Task: estimate the PBEsol result for Ti2NbWCo8 (Pmm2) (+2% biaxial strain in the (010) plane).
Answer: length of lattice vector a 4.735 Å, unit cell dimension b 4.576 Å, lattice constant c 6.702 Å, volumetric mass density 9.650 g/cm3, mean nearest-neighbor separation 2.441 Å and smallest first-neighbour distance of tungsten 2.701 Å

Q: What does PBEsol give for molybdenum diboride (P63/mmc, #194) (under an applied pressure of 16 GPa)?
A: The length of lattice vector a is 2.948 Å, the lattice constant c is 13.70 Å, the volumetric mass density is 7.572 g/cm3, the mean nearest-neighbor separation is 1.901 Å, the smallest first-neighbour distance of boron is 1.702 Å and the d_max from B to its first coordination shell is 1.816 Å.
As measured, MoB2 (AlB2 type, P6/mmm) at ambient pressure has a density of 7780 kg/m³.